Calculated properties

At the Boltzmann equation in r2SCAN, with Ag's mass set to 63.5 level, GaZnAgTe3 in #8 (temperature: 300, mass of: Ag, mass: 63.5) shows a share of the lattice thermal conductivity that is tunnelling between modes at 300 K by the Boltzmann equation in r2SCAN, with one element's mass changed of 1.49 %, a share of the heat-carrying phonons' scattering that is by four-phonon collisions at 300 K by the Boltzmann equation in r2SCAN, with one element's mass changed of 22.6 %, a free path beyond which half of the heat is carried at 300 K by the Boltzmann equation in r2SCAN, with one element's mass changed of 79.9 nm, a lattice thermal conductivity along a at 300 K by the Boltzmann equation in r2SCAN, with one element's mass changed of 3.80 W/(m K), a lattice thermal conductivity along b at 300 K by the Boltzmann equation in r2SCAN, with one element's mass changed of 4.48 W/(m K) and a lattice thermal conductivity along c at 300 K by the Boltzmann equation in r2SCAN, with one element's mass changed of 3.58 W/(m K).
According to Boltzmann equation in r2SCAN+rVV10, with H's mass set to 6, LaHBr2 in P63/mmc (temperature: 300, mass of: H, mass: 6.0) has a share of the lattice thermal conductivity that is tunnelling between modes at 300 K by the Boltzmann equation in r2SCAN, with one element's mass changed of 0.63 %, a share of the heat-carrying phonons' scattering that is by four-phonon collisions at 300 K by the Boltzmann equation in r2SCAN, with one element's mass changed of 11.0 %, a free path beyond which half of the heat is carried at 300 K by the Boltzmann equation in r2SCAN, with one element's mass changed of 35.6 nm, a lattice thermal conductivity along a at 300 K by the Boltzmann equation in r2SCAN, with one element's mass changed of 8.77 W/(m K), a lattice thermal conductivity along b at 300 K by the Boltzmann equation in r2SCAN, with one element's mass changed of 8.77 W/(m K) and a lattice thermal conductivity along c at 300 K by the Boltzmann equation in r2SCAN, with one element's mass changed of 1.22 W/(m K).
At the Boltzmann equation in r2SCAN, with Ga's mass set to 280 level, GaGeO3 in #162 (temperature: 300, mass of: Ga, mass: 280.0) shows a share of the lattice thermal conductivity that is tunnelling between modes at 300 K by the Boltzmann equation in r2SCAN, with one element's mass changed of 1.42 %, a share of the heat-carrying phonons' scattering that is by four-phonon collisions at 300 K by the Boltzmann equation in r2SCAN, with one element's mass changed of 4.1 %, a free path beyond which half of the heat is carried at 300 K by the Boltzmann equation in r2SCAN, with one element's mass changed of 437.8 nm, a lattice thermal conductivity along a at 300 K by the Boltzmann equation in r2SCAN, with one element's mass changed of 23.61 W/(m K), a lattice thermal conductivity along b at 300 K by the Boltzmann equation in r2SCAN, with one element's mass changed of 23.61 W/(m K) and a lattice thermal conductivity along c at 300 K by the Boltzmann equation in r2SCAN, with one element's mass changed of 16.01 W/(m K).
At the Boltzmann equation in r2SCAN+rVV10, with Hg's mass set to 112.4 level, Hg2GeSe4 in #82 (temperature: 300, mass of: Hg, mass: 112.4) shows a share of the lattice thermal conductivity that is tunnelling between modes at 300 K by the Boltzmann equation in r2SCAN, with one element's mass changed of 6.50 %, a share of the heat-carrying phonons' scattering that is by four-phonon collisions at 300 K by the Boltzmann equation in r2SCAN, with one element's mass changed of 18.1 %, a free path beyond which half of the heat is carried at 300 K by the Boltzmann equation in r2SCAN, with one element's mass changed of 46.5 nm, a lattice thermal conductivity along a at 300 K by the Boltzmann equation in r2SCAN, with one element's mass changed of 1.62 W/(m K), a lattice thermal conductivity along b at 300 K by the Boltzmann equation in r2SCAN, with one element's mass changed of 1.62 W/(m K) and a lattice thermal conductivity along c at 300 K by the Boltzmann equation in r2SCAN, with one element's mass changed of 1.09 W/(m K).
At the Boltzmann equation in r2SCAN+rVV10, with Mg's mass set to 112.4 level, Mg3Te2Se in #9 (temperature: 300, mass of: Mg, mass: 112.4) shows a share of the lattice thermal conductivity that is tunnelling between modes at 300 K by the Boltzmann equation in r2SCAN, with one element's mass changed of 2.44 %, a share of the heat-carrying phonons' scattering that is by four-phonon collisions at 300 K by the Boltzmann equation in r2SCAN, with one element's mass changed of 13.6 %, a free path beyond which half of the heat is carried at 300 K by the Boltzmann equation in r2SCAN, with one element's mass changed of 117.2 nm, a lattice thermal conductivity along a at 300 K by the Boltzmann equation in r2SCAN, with one element's mass changed of 6.10 W/(m K), a lattice thermal conductivity along b at 300 K by the Boltzmann equation in r2SCAN, with one element's mass changed of 5.45 W/(m K) and a lattice thermal conductivity along c at 300 K by the Boltzmann equation in r2SCAN, with one element's mass changed of 5.98 W/(m K).
According to Boltzmann equation in r2SCAN, with In's mass set to 69.7, CuAu-I ordered InGaAs2 in P-4m2 (temperature: 300, mass of: In, mass: 69.7) has a share of the lattice thermal conductivity that is tunnelling between modes at 300 K by the Boltzmann equation in r2SCAN, with one element's mass changed of 0.23 %, a share of the heat-carrying phonons' scattering that is by four-phonon collisions at 300 K by the Boltzmann equation in r2SCAN, with one element's mass changed of 12.0 %, a free path beyond which half of the heat is carried at 300 K by the Boltzmann equation in r2SCAN, with one element's mass changed of 197.3 nm, a lattice thermal conductivity along a at 300 K by the Boltzmann equation in r2SCAN, with one element's mass changed of 27.24 W/(m K), a lattice thermal conductivity along b at 300 K by the Boltzmann equation in r2SCAN, with one element's mass changed of 27.24 W/(m K) and a lattice thermal conductivity along c at 300 K by the Boltzmann equation in r2SCAN, with one element's mass changed of 24.58 W/(m K).
According to Boltzmann equation in r2SCAN, with Sn's mass set to 91.2, perovskite calcium tin oxide (temperature: 300, mass of: Sn, mass: 91.2) has a share of the lattice thermal conductivity that is tunnelling between modes at 300 K by the Boltzmann equation in r2SCAN, with one element's mass changed of 8.44 %, a share of the heat-carrying phonons' scattering that is by four-phonon collisions at 300 K by the Boltzmann equation in r2SCAN, with one element's mass changed of 14.4 %, a free path beyond which half of the heat is carried at 300 K by the Boltzmann equation in r2SCAN, with one element's mass changed of 34.3 nm, a lattice thermal conductivity along a at 300 K by the Boltzmann equation in r2SCAN, with one element's mass changed of 6.74 W/(m K), a lattice thermal conductivity along b at 300 K by the Boltzmann equation in r2SCAN, with one element's mass changed of 7.25 W/(m K) and a lattice thermal conductivity along c at 300 K by the Boltzmann equation in r2SCAN, with one element's mass changed of 7.29 W/(m K).
At the Boltzmann equation in r2SCAN, with O's mass set to 70 level, Ga2Si2O7 in C2/c (temperature: 300, grain: 50, mass of: O, mass: 70.0) shows a share of the lattice thermal conductivity that is tunnelling between modes at 300 K by the Boltzmann equation in r2SCAN, with one element's mass changed of 6.35 %, a share of the heat-carrying phonons' scattering that is by four-phonon collisions at 300 K by the Boltzmann equation in r2SCAN, with one element's mass changed of 10.2 %, a free path beyond which half of the heat is carried at 300 K by the Boltzmann equation in r2SCAN, with one element's mass changed of 70.9 nm, a lattice thermal conductivity along a at 300 K by the Boltzmann equation in r2SCAN, with one element's mass changed of 6.21 W/(m K), a lattice thermal conductivity along b at 300 K by the Boltzmann equation in r2SCAN, with one element's mass changed of 5.55 W/(m K) and a lattice thermal conductivity along c at 300 K by the Boltzmann equation in r2SCAN, with one element's mass changed of 7.57 W/(m K).
According to Boltzmann equation in r2SCAN, with Be's mass set to 112.4, BeCd3S4 in #121 (temperature: 300, grain: 20, mass of: Be, mass: 112.4) has a share of the lattice thermal conductivity that is tunnelling between modes at 300 K by the Boltzmann equation in r2SCAN, with one element's mass changed of 1.20 %, a share of the heat-carrying phonons' scattering that is by four-phonon collisions at 300 K by the Boltzmann equation in r2SCAN, with one element's mass changed of 17.1 %, a free path beyond which half of the heat is carried at 300 K by the Boltzmann equation in r2SCAN, with one element's mass changed of 126.2 nm, a lattice thermal conductivity along a at 300 K by the Boltzmann equation in r2SCAN, with one element's mass changed of 8.94 W/(m K), a lattice thermal conductivity along b at 300 K by the Boltzmann equation in r2SCAN, with one element's mass changed of 8.94 W/(m K) and a lattice thermal conductivity along c at 300 K by the Boltzmann equation in r2SCAN, with one element's mass changed of 8.22 W/(m K).
According to Boltzmann equation in r2SCAN+rVV10, with Be's mass set to 70, chalcopyrite SnBeAs2 (temperature: 300, mass of: Be, mass: 70.0) has a share of the lattice thermal conductivity that is tunnelling between modes at 300 K by the Boltzmann equation in r2SCAN, with one element's mass changed of 1.08 %, a share of the heat-carrying phonons' scattering that is by four-phonon collisions at 300 K by the Boltzmann equation in r2SCAN, with one element's mass changed of 7.0 %, a free path beyond which half of the heat is carried at 300 K by the Boltzmann equation in r2SCAN, with one element's mass changed of 182.4 nm, a lattice thermal conductivity along a at 300 K by the Boltzmann equation in r2SCAN, with one element's mass changed of 21.34 W/(m K), a lattice thermal conductivity along b at 300 K by the Boltzmann equation in r2SCAN, with one element's mass changed of 21.34 W/(m K) and a lattice thermal conductivity along c at 300 K by the Boltzmann equation in r2SCAN, with one element's mass changed of 19.76 W/(m K).
According to Boltzmann equation in r2SCAN, with As's mass set to 31, Mg2GaAsN4 in Pmn21 (temperature: 300, grain: 20, mass of: As, mass: 31.0) has a share of the lattice thermal conductivity that is tunnelling between modes at 300 K by the Boltzmann equation in r2SCAN, with one element's mass changed of 0.41 %, a share of the heat-carrying phonons' scattering that is by four-phonon collisions at 300 K by the Boltzmann equation in r2SCAN, with one element's mass changed of 2.0 %, a free path beyond which half of the heat is carried at 300 K by the Boltzmann equation in r2SCAN, with one element's mass changed of 234.6 nm, a lattice thermal conductivity along a at 300 K by the Boltzmann equation in r2SCAN, with one element's mass changed of 56.22 W/(m K), a lattice thermal conductivity along b at 300 K by the Boltzmann equation in r2SCAN, with one element's mass changed of 39.18 W/(m K) and a lattice thermal conductivity along c at 300 K by the Boltzmann equation in r2SCAN, with one element's mass changed of 56.78 W/(m K).
At the Boltzmann equation in r2SCAN+rVV10, with Se's mass set to 127.6 level, Ba2ThSe4 in Pbam (temperature: 300, mass of: Se, mass: 127.6) shows a share of the lattice thermal conductivity that is tunnelling between modes at 300 K by the Boltzmann equation in r2SCAN, with one element's mass changed of 5.42 %, a share of the heat-carrying phonons' scattering that is by four-phonon collisions at 300 K by the Boltzmann equation in r2SCAN, with one element's mass changed of 9.0 %, a free path beyond which half of the heat is carried at 300 K by the Boltzmann equation in r2SCAN, with one element's mass changed of 18.2 nm, a lattice thermal conductivity along a at 300 K by the Boltzmann equation in r2SCAN, with one element's mass changed of 1.97 W/(m K), a lattice thermal conductivity along b at 300 K by the Boltzmann equation in r2SCAN, with one element's mass changed of 1.50 W/(m K) and a lattice thermal conductivity along c at 300 K by the Boltzmann equation in r2SCAN, with one element's mass changed of 3.29 W/(m K).
At the Boltzmann equation in r2SCAN+rVV10, with Zr's mass set to 178.5 level, ZrSnTe4 in Cmc21 (temperature: 300, mass of: Zr, mass: 178.5) (remark: relaxed again to a volume 10% larger than its try's) shows a share of the lattice thermal conductivity that is tunnelling between modes at 300 K by the Boltzmann equation in r2SCAN, with one element's mass changed of 1.76 %, a share of the heat-carrying phonons' scattering that is by four-phonon collisions at 300 K by the Boltzmann equation in r2SCAN, with one element's mass changed of 4.9 %, a free path beyond which half of the heat is carried at 300 K by the Boltzmann equation in r2SCAN, with one element's mass changed of 41.0 nm, a lattice thermal conductivity along a at 300 K by the Boltzmann equation in r2SCAN, with one element's mass changed of 5.29 W/(m K), a lattice thermal conductivity along b at 300 K by the Boltzmann equation in r2SCAN, with one element's mass changed of 0.79 W/(m K) and a lattice thermal conductivity along c at 300 K by the Boltzmann equation in r2SCAN, with one element's mass changed of 1.83 W/(m K).
At the Boltzmann equation in r2SCAN, with Mg's mass set to 112.4 level, MgGeAs2 in I-42d (temperature: 300, mass of: Mg, mass: 112.4) shows a share of the lattice thermal conductivity that is tunnelling between modes at 300 K by the Boltzmann equation in r2SCAN, with one element's mass changed of 0.97 %, a share of the heat-carrying phonons' scattering that is by four-phonon collisions at 300 K by the Boltzmann equation in r2SCAN, with one element's mass changed of 8.9 %, a free path beyond which half of the heat is carried at 300 K by the Boltzmann equation in r2SCAN, with one element's mass changed of 219.7 nm, a lattice thermal conductivity along a at 300 K by the Boltzmann equation in r2SCAN, with one element's mass changed of 10.23 W/(m K), a lattice thermal conductivity along b at 300 K by the Boltzmann equation in r2SCAN, with one element's mass changed of 10.23 W/(m K) and a lattice thermal conductivity along c at 300 K by the Boltzmann equation in r2SCAN, with one element's mass changed of 10.44 W/(m K).
According to Boltzmann equation in r2SCAN, with Li's mass set to 1, hexagonal lithium peroxide in #194 (temperature: 300, mass of: Li, mass: 1.0) has a share of the lattice thermal conductivity that is tunnelling between modes at 300 K by the Boltzmann equation in r2SCAN, with one element's mass changed of 1.06 %, a share of the heat-carrying phonons' scattering that is by four-phonon collisions at 300 K by the Boltzmann equation in r2SCAN, with one element's mass changed of 21.0 %, a free path beyond which half of the heat is carried at 300 K by the Boltzmann equation in r2SCAN, with one element's mass changed of 22.1 nm, a lattice thermal conductivity along a at 300 K by the Boltzmann equation in r2SCAN, with one element's mass changed of 30.73 W/(m K), a lattice thermal conductivity along b at 300 K by the Boltzmann equation in r2SCAN, with one element's mass changed of 30.73 W/(m K) and a lattice thermal conductivity along c at 300 K by the Boltzmann equation in r2SCAN, with one element's mass changed of 20.78 W/(m K).
At the Boltzmann equation in r2SCAN, with Ti's mass set to 183.8 level, β-aluminium titanate (temperature: 300, grain: 20, mass of: Ti, mass: 183.8) shows a share of the lattice thermal conductivity that is tunnelling between modes at 300 K by the Boltzmann equation in r2SCAN, with one element's mass changed of 6.18 %, a share of the heat-carrying phonons' scattering that is by four-phonon collisions at 300 K by the Boltzmann equation in r2SCAN, with one element's mass changed of 8.4 %, a free path beyond which half of the heat is carried at 300 K by the Boltzmann equation in r2SCAN, with one element's mass changed of 152.4 nm, a lattice thermal conductivity along a at 300 K by the Boltzmann equation in r2SCAN, with one element's mass changed of 10.78 W/(m K), a lattice thermal conductivity along b at 300 K by the Boltzmann equation in r2SCAN, with one element's mass changed of 10.87 W/(m K) and a lattice thermal conductivity along c at 300 K by the Boltzmann equation in r2SCAN, with one element's mass changed of 9.06 W/(m K).
According to Boltzmann equation in r2SCAN, with Bi's mass set to 50.9, ScBiO4 in #13 (temperature: 300, mass of: Bi, mass: 50.9) has a share of the lattice thermal conductivity that is tunnelling between modes at 300 K by the Boltzmann equation in r2SCAN, with one element's mass changed of 3.09 %, a share of the heat-carrying phonons' scattering that is by four-phonon collisions at 300 K by the Boltzmann equation in r2SCAN, with one element's mass changed of 3.2 %, a free path beyond which half of the heat is carried at 300 K by the Boltzmann equation in r2SCAN, with one element's mass changed of 39.4 nm, a lattice thermal conductivity along a at 300 K by the Boltzmann equation in r2SCAN, with one element's mass changed of 14.13 W/(m K), a lattice thermal conductivity along b at 300 K by the Boltzmann equation in r2SCAN, with one element's mass changed of 13.39 W/(m K) and a lattice thermal conductivity along c at 300 K by the Boltzmann equation in r2SCAN, with one element's mass changed of 15.16 W/(m K).
According to Boltzmann equation in r2SCAN, with Hg's mass set to 65.4, ordered Mg0.5Hg0.5S in #115 (temperature: 300, mass of: Hg, mass: 65.4) has a share of the lattice thermal conductivity that is tunnelling between modes at 300 K by the Boltzmann equation in r2SCAN, with one element's mass changed of 5.00 %, a share of the heat-carrying phonons' scattering that is by four-phonon collisions at 300 K by the Boltzmann equation in r2SCAN, with one element's mass changed of 33.0 %, a free path beyond which half of the heat is carried at 300 K by the Boltzmann equation in r2SCAN, with one element's mass changed of 11.4 nm, a lattice thermal conductivity along a at 300 K by the Boltzmann equation in r2SCAN, with one element's mass changed of 3.63 W/(m K), a lattice thermal conductivity along b at 300 K by the Boltzmann equation in r2SCAN, with one element's mass changed of 3.63 W/(m K) and a lattice thermal conductivity along c at 300 K by the Boltzmann equation in r2SCAN, with one element's mass changed of 2.31 W/(m K).
At the Boltzmann equation in r2SCAN, with Sr's mass set to 137.3 level, SrMo2O12P2 in #14 (temperature: 300, mass of: Sr, mass: 137.3) shows a share of the lattice thermal conductivity that is tunnelling between modes at 300 K by the Boltzmann equation in r2SCAN, with one element's mass changed of 18.98 %, a share of the heat-carrying phonons' scattering that is by four-phonon collisions at 300 K by the Boltzmann equation in r2SCAN, with one element's mass changed of 10.4 %, a free path beyond which half of the heat is carried at 300 K by the Boltzmann equation in r2SCAN, with one element's mass changed of 6.3 nm, a lattice thermal conductivity along a at 300 K by the Boltzmann equation in r2SCAN, with one element's mass changed of 2.56 W/(m K), a lattice thermal conductivity along b at 300 K by the Boltzmann equation in r2SCAN, with one element's mass changed of 1.27 W/(m K) and a lattice thermal conductivity along c at 300 K by the Boltzmann equation in r2SCAN, with one element's mass changed of 1.46 W/(m K).
At the Boltzmann equation in r2SCAN, with Cd's mass set to 65.4 level, cubic spinel cadmium indate (temperature: 300, mass of: Cd, mass: 65.4) shows a share of the lattice thermal conductivity that is tunnelling between modes at 300 K by the Boltzmann equation in r2SCAN, with one element's mass changed of 2.39 %, a share of the heat-carrying phonons' scattering that is by four-phonon collisions at 300 K by the Boltzmann equation in r2SCAN, with one element's mass changed of 5.6 %, a free path beyond which half of the heat is carried at 300 K by the Boltzmann equation in r2SCAN, with one element's mass changed of 178.1 nm, a lattice thermal conductivity along a at 300 K by the Boltzmann equation in r2SCAN, with one element's mass changed of 18.39 W/(m K), a lattice thermal conductivity along b at 300 K by the Boltzmann equation in r2SCAN, with one element's mass changed of 18.39 W/(m K) and a lattice thermal conductivity along c at 300 K by the Boltzmann equation in r2SCAN, with one element's mass changed of 18.39 W/(m K).
According to Boltzmann equation in r2SCAN, with Ca's mass set to 24.3, ZnCa3S4 in #215 (temperature: 300, mass of: Ca, mass: 24.3) has a share of the lattice thermal conductivity that is tunnelling between modes at 300 K by the Boltzmann equation in r2SCAN, with one element's mass changed of 4.50 %, a share of the heat-carrying phonons' scattering that is by four-phonon collisions at 300 K by the Boltzmann equation in r2SCAN, with one element's mass changed of 8.9 %, a free path beyond which half of the heat is carried at 300 K by the Boltzmann equation in r2SCAN, with one element's mass changed of 19.6 nm, a lattice thermal conductivity along a at 300 K by the Boltzmann equation in r2SCAN, with one element's mass changed of 5.67 W/(m K), a lattice thermal conductivity along b at 300 K by the Boltzmann equation in r2SCAN, with one element's mass changed of 5.67 W/(m K) and a lattice thermal conductivity along c at 300 K by the Boltzmann equation in r2SCAN, with one element's mass changed of 5.67 W/(m K).
According to Boltzmann equation in r2SCAN, with Cd's mass set to 76.7, SnCdAsP in #24 (temperature: 300, mass of: Cd, mass: 76.7) has a share of the lattice thermal conductivity that is tunnelling between modes at 300 K by the Boltzmann equation in r2SCAN, with one element's mass changed of 0.62 %, a share of the heat-carrying phonons' scattering that is by four-phonon collisions at 300 K by the Boltzmann equation in r2SCAN, with one element's mass changed of 16.7 %, a free path beyond which half of the heat is carried at 300 K by the Boltzmann equation in r2SCAN, with one element's mass changed of 404.2 nm, a lattice thermal conductivity along a at 300 K by the Boltzmann equation in r2SCAN, with one element's mass changed of 12.65 W/(m K), a lattice thermal conductivity along b at 300 K by the Boltzmann equation in r2SCAN, with one element's mass changed of 13.83 W/(m K) and a lattice thermal conductivity along c at 300 K by the Boltzmann equation in r2SCAN, with one element's mass changed of 13.20 W/(m K).
According to Boltzmann equation in r2SCAN, with Ba's mass set to 40.1, BaCaMgP2 in Cmc21 (temperature: 300, mass of: Ba, mass: 40.1) has a share of the lattice thermal conductivity that is tunnelling between modes at 300 K by the Boltzmann equation in r2SCAN, with one element's mass changed of 5.01 %, a share of the heat-carrying phonons' scattering that is by four-phonon collisions at 300 K by the Boltzmann equation in r2SCAN, with one element's mass changed of 5.8 %, a free path beyond which half of the heat is carried at 300 K by the Boltzmann equation in r2SCAN, with one element's mass changed of 28.8 nm, a lattice thermal conductivity along a at 300 K by the Boltzmann equation in r2SCAN, with one element's mass changed of 4.60 W/(m K), a lattice thermal conductivity along b at 300 K by the Boltzmann equation in r2SCAN, with one element's mass changed of 2.65 W/(m K) and a lattice thermal conductivity along c at 300 K by the Boltzmann equation in r2SCAN, with one element's mass changed of 3.15 W/(m K).
At the Boltzmann equation in r2SCAN+rVV10, with Li's mass set to 63.5 level, Li2SiSe3 in #9 (temperature: 300, mass of: Li, mass: 63.5) shows a share of the lattice thermal conductivity that is tunnelling between modes at 300 K by the Boltzmann equation in r2SCAN, with one element's mass changed of 9.20 %, a share of the heat-carrying phonons' scattering that is by four-phonon collisions at 300 K by the Boltzmann equation in r2SCAN, with one element's mass changed of 12.0 %, a free path beyond which half of the heat is carried at 300 K by the Boltzmann equation in r2SCAN, with one element's mass changed of 50.9 nm, a lattice thermal conductivity along a at 300 K by the Boltzmann equation in r2SCAN, with one element's mass changed of 1.54 W/(m K), a lattice thermal conductivity along b at 300 K by the Boltzmann equation in r2SCAN, with one element's mass changed of 1.69 W/(m K) and a lattice thermal conductivity along c at 300 K by the Boltzmann equation in r2SCAN, with one element's mass changed of 2.04 W/(m K).